crystal  space group  case  theory  remark  result
vanadium on Sn's site in free-standing monolayer 1T-SnS2  -  -  rev-vdW-DF2  -  charge state with the lowest formation energy at midgap EF 0.00 e
hydroxylated wz-ZnO(0001) (5.6 μ-OH nm⁻²)  -  surface Zn atom (bonded to 4 O, and to F of the adsorbate; 1.1 Å below the adsorbate-free surface's top heavy atom) beside reacted ClF3 (split into ClF2 (on O and Zn) and F (on Zn)), adsorbate coverage of 0.92 per nm²  r2SCAN ΔSCF on r2SCAN+rVV10 geometries  its lab check passed, but had no case like this; the slab has an unscreened polarization field; other products may be lower  Zn 2p3/2 XPS shift due to final-state effects, measured from the substrate's own peak 0.38 eV
clean Rh(111)  -  reaction Cl* + AlMe2* → AlMe2Cl (ligand's removal by a reducing agent's fragment; following AlMe2Cl → AlMe2* + Cl*; the grafted Al is bonded to three Rh of the surface), 0.99 nm² slab cell  RPBE//r2SCAN+rVV10  not checked against measurements; its electronic state is in doubt; r2SCAN+rVV10's magnetism here may be an artefact  activation barrier 0.20 eV; backward barrier from the adsorbed products 0.17 eV; energetic span of the reaction path, desorption included (largest rise from any state to a later one) 0.78 eV
the aqueous conversion of [Mn(CH2N5)2(H2O)4] (octahedral, sextet, ligand bound by 2 ring N) to [Mn(CH2N5)2(H2O)3] (trigonal bipyramidal, sextet, ligand bound by 2 ring N)  -  balanced by liquid water; ligand, in any protonation state: 5-aminotetrazolate  r2SCAN-D4/SMD//B3LYP-D4 with no outer waters  not checked against measurements  standard free energy change ΔG° at 25 °C 14.8 kJ mol⁻¹
adsorbate-free Si(001)-(2x1)  -  band of the bend of SiH bonded to B, two Si and Sn (2 modes per cell) at the reacting site after the step BH3(g) → BH2* + H* (at the two atoms of one dimer (bare Si and bare Sn)), lateral cell size 2.4 nm²  r2SCAN+rVV10  not checked against measurements; the product may have lower forms  IIR per cell (E ⊥ surface) 0.9 km/mol
the reaction H2O* + O* → 2 OH* on Ru(10-15) precovered with 8.9 O per nm²  -  1.35 nm² cell  rev-vdW-DF2  not checked against measurements; the layer rearranges into a higher form than its reference, and a lower one may exist; the search may have missed a lower arrangement of the layer  reaction energy at infinite separation of the adsorbed species -0.14 eV
rhenium  P6_3/mmc  vacancy-mediated Zn diffusion, Re-site substitutional–vacancy pair, vacancy also on the Re site  RPBE on r2SCAN geometries  not checked against measurements  migration energy for three-dimensional diffusion 1.73 eV; E_saddle,max (solute hops) − E_min (solute–vacancy pair) 1.14 eV; vacancy–solute binding energy, positive for attraction 0.21 eV
trimolybdenum silicide  Pm-3n  vacancy-mediated Os diffusion, Mo-site substitutional–vacancy pair, vacancy also on the Mo site  PBEsol on r2SCAN geometries  the same calculation in r2SCAN missed its lab check; an upper bound  activation energy of diffusion at a fixed vacancy concentration 2.55 eV
CHCCCH adsorbed on the Al/Ru termination of RuAl(110)  -  -  rev-vdW-DF2  -  ZPE change on adsorption 0.04 eV; adsorbate net charge from Bader charge analysis -1.44 e; ΔΦ_ads at an area of 1.01 nm² per adsorbate -0.15 eV; highest harmonic wavenumber of the adsorbate 2978 cm-1
monoclinic gallium oxide  -  Be_Ga–H_i complex, charge +1, spin 1/2, on the Ga site with 4 O at a mean 1.84 Å, about C1 symmetry, nucleus: O with 1 Be at 1.73 Å and 2 Ga at 1.93 to 2.11 Å, with the most spin  HSE06 hybrid DFT  -  p-orbital spin population in the atom's PAW sphere 0.609 electrons
amorphous Ga-Zn mixed oxide with a molar Ga-to-Zn ratio of 2:1  -  O atom (neighbours Ga at 1.86 Å (which has 5 O), Ga at 1.87 Å (4 O), Ga at 1.88 Å (3 O); 2.85 Å from the defect) at an O vacancy (charge +1; the missing O was bonded to 3 Ga; nearest metals Ga at 1.6 Å, Ga at 2.1 Å, Ga at 2.2 Å, Ga at 3.1 Å and Zn at 3.3 Å)  HSE06 on r2SCAN geometries  not checked against measurements; a learned potential made the glass; this form is never the stable one in HSE06  isotropic component of the ¹⁷O hyperfine tensor -53.2 MHz; ¹⁷O hyperfine principal value (smallest in magnitude) -42.2 MHz; principal ¹⁷O HFCC (middle in magnitude) -42.5 MHz; ¹⁷O HFC tensor principal value of greatest magnitude -74.8 MHz
fluorinated α-Al2O3(0001) with 15.3 F/nm²  -  ligand transfer F* + Si(CH3)3(OCH3) → OCH3* + SiF(CH3)3, which hands OCH3 to a top Al atom (originally bonded to 3 O and 3 F), lateral cell area of 1.37 nm²  RPBE//r2SCAN+rVV10  not checked against measurements; a surface atom is also pulled from its site  reaction energy with products still adsorbed, relative to the separated reactants 1.44 eV
the reaction Al(C2H5)2(Cp)* → Al(C2H5)(Cp)* + C2H5* on Al-terminated Ni2Al3(10-11)  -  -  RPBE//rev-vdW-DF2  no saddle was found on the path  energy of the highest point on the proposed path relative to the gas-phase reactant -0.18 eV
hafnium silicate  I4_1/amd  P_Si–Vac_Si complex, spin-1/2 center with charge 0 and roughly C1 symmetry  DD-PBE0 on HSE06 geometries  -  total hafnium spin population 0.00 electrons; total oxygen spin population 1.00 electrons; total phosphorus spin population 0.00 electrons; total silicon spin population 0.00 electrons
sublimation 1/2 Mg2(tBu)4(s) → MgC8H18(g)  -  molecular crystal, sp. gr. P21/c, Z(primitive) = 4  rev-vdW-DF2  this method missed its lab check on differences between like compounds; this functional's sublimation energies depend on the pseudopotentials  vibrationless sublimation energy Δ_subE at 0 K 113.2 kJ mol⁻¹; sublimation enthalpy at 298 K, estimated as the static lattice energy magnitude minus 2RT 108.2 kJ mol⁻¹
clean (0001) surface of β-Si3N4  -  F atom (bonded to Si of the surface; F-surface Si 1.58 Å) of reacted SF6 (split into F2S (on N) and 4 × F (on Si)), adsorbate coverage of 0.67 per nm²  PBEsol ΔSCF on r2SCAN+rVV10 geometries  not checked against measurements; the surface is metastable, as it has a lower form; other products may be lower  chemical shift ΔEb of the fluorine 1s binding energy relative to fluorine bonded to sulfur in SF6 vapour -3.53 eV
amorphous-phase GeO2  -  reaction Ge-O + CH3OH → Ge-OCH3 + H-O of one molecule with one Ge-O bond, one scissile bond of 1.75 Å selected for a low-lying transition state, with 4 O around the target Ge and 2 Ge around the leaving O, whose other bond is at 113° to it  r2SCAN on r2SCAN+rVV10 geometries  barely checked against measurements; a learned potential made the glass; probably about 0.2 eV too low, to judge by coupled cluster on molecules; the attacked bond doesn't fully break  TS energy (relative to the isolated molecule and bare glass) 0.05 eV; activation barrier ΔE‡ referenced to the molecule's most stable precursor state at the bond 0.54 eV
further I atom added to Ir(111) with an existing I coverage of 5.8 atoms nm⁻²  -  simulation cell of 1.03 nm² in the surface plane  optB88-vdW//rev-vdW-DF2  the same calculation in rev-vdW-DF2 missed its lab check on clean surfaces  energy of adsorption (negative = exothermic) -2.36 eV; weakening of adsorption relative to the clean surface (positive if weaker) 0.66 eV
solid BiGa(tBu)3(Et)3  -  molecular crystal, sp. gr. P21/c, Z(primitive) = 4  rev-vdW-DF2  -  crystal density 1.636 g/cm³; unit-cell length along the unique axis 9.649 Å
polar orthorhombic (Pca21) HfO2 with Sc on 3.12% of the cation sites and P on 3.12% of the cation sites  -  stress-free, one quasi-random Hf30ScPO64 cell, uniform polarization reversal with oxygen crossing the cation planes, through Pbcm  r2SCAN+rVV10  not checked against measurements  energy barrier for polarization reversal 169.0 meV per formula unit; energy of the switched state relative to the initial state, with the dopant sites unchanged 0.5 meV per formula unit; half of the polarisation reversal 2P_s along the c-axis 74.4 μC/cm²
γ-InSe (R3m) doped with As on 3.12% of the Se sites (5.3×10²⁰ cm⁻³)  -  bulk layered crystal, periodic neutral dopants, site beside 3 In (lower half of its layer, along z), undoped r2SCAN+rVV10 lattice, site symmetry 3m, no SOC  TASK on r2SCAN+rVV10 geometries  the same calculation in HSE06 missed its lab check; another form is close in energy, and other methods may prefer it; the mass is rough, as the band is strongly mixed  optical m* for p-type carriers 0.594 mₑ; bare plasma energy 1.11 eV
transition state of the gas-phase ligand exchange TaBr5 + Al(N(CH3)2)3 → Ta(N(CH3)2)Br4 + Al(N(CH3)2)2Br  -  singlet channel, step 2 out of 2  ωB97X-D3(BJ)  -  Al–Br distance (bond formed in the reaction) 2.37 Å; Mayer bond order of the Al–Br bond formed in the reaction 0.69
bare WC(0001), ending in W  -  ordered monolayer of the carboxylic acid C11H5F17O2 (R-COOH → RCOO* + ½ H2, R = 1H,1H,2H,2H-perfluorodecyl), Γ = 2.28 molecules nm⁻², 1/cell  r2SCAN+rVV10 on rev-vdW-DF2 geometries  this kind of calculation missed its lab check; such changes were mostly too negative; a carboxylate has bent over, and binds through its carbon too  coating-induced work function change -0.48 eV
aluminum arsenide  -  Be_Al–O_As complex, net charge 0 e  r2SCAN meta-GGA  -  mean Bader charge on 3 Al atoms at 2.8 Å from the defect centre 2.09 e; mean Bader charge on 3 As atoms at 3.0 Å from the defect centre -2.04 e; mean Bader charge on 4 As atoms at 4.0 Å from the defect centre -1.96 e; mean Bader charge on 3 As atoms at 5.1 Å from the defect centre -1.99 e; mean Bader charge on 3 Al atoms at 5.1 Å from the defect centre 1.98 e